Computed values

Task: estimate the r²SCAN+rVV10 result for C$_{15}$H$_{13}$ClN$_{2}$O [P2$_{1}$].
Answer: EFG tensor eigenvalue V$_{zz}$ for O -13.7 ×10²¹ V/m², O quadrupolar asymmetry parameter η$_{Q}$ 0.41, O quadrupolar coupling magnitude 8.51 MHz, highest-frequency O NQR line 2.48 MHz, EFG tensor eigenvalue V$_{zz}$ for Cl 34.1 ×10²¹ V/m² and Cl quadrupolar asymmetry parameter η$_{Q}$ 0.14

Q: What does r²SCAN+rVV10 give for K4HCl2F [P2/m]?
A: The electron occupation of the 2p subshell per fluorine atom is 5.8 and the band center ε_2p − E$_{VBM}$ of occupied F states is -2.88 eV.

Task: estimate the r2SCAN result for CaNiPuS$_{3}$ [Cmcm].
Answer: magnetic moment 0.67 μB/atom

Task: estimate the r2SCAN result for SrCu$_{2}$F$_{8}$ [I422].
Answer: effective mass of conduction electrons within the a–b plane 12 m₀ and electron effective mass along c 3.9 m₀

Q: What does r2SCAN give for YSc3Se4 [Cmmm]?
A: The NN Sc–Se separation is 2.71 angstrom and the NN Y–Se separation is 2.83 angstrom.

Task: estimate the r2SCAN result for Mg3IrPd2Ga3 [P-62m].
Answer: ⟨q$_{Bader}$⟩(Mg) 1.60 e, ⟨q$_{Bader}$⟩(Ir) -1.68 e, ⟨q$_{Bader}$⟩(Pd) -1.58 e and ⟨q$_{Bader}$⟩(Ga) 0.02 e

Task: estimate the r²SCAN+rVV10 result for Ta$_{2}$S$_{8}$At [I422].
Answer: first-neighbor distance r(S–S) 2.13 angstrom, NN Ta–S separation 2.46 angstrom and NN S–At separation 3.23 angstrom

Q: What does r²SCAN+U give for Li$_{4}$VCl$_{6}$F [R3m]?
A: The magnetic moment is 0.17 μB/atom.